Simulation summary

r²SCAN predicts that tetragonal CO2 (No. 136) (remark: doubtful: it includes the strain energy of another functional's geometry) has a heat of formation of -1.35 eV/atom.
r²SCAN predicts that orthorhombic AgRb2Cl (No. 63) has a heat of formation of -1.05 eV/atom.
PBEsol gives tetragonal NbSrPO2 (No. 123) a heat of formation of -1.99 eV/atom.
PET-OMat-S (machine-learned potential) gives tetragonal Rh2USi2 (No. 129) a heat of formation of -0.78 eV/atom.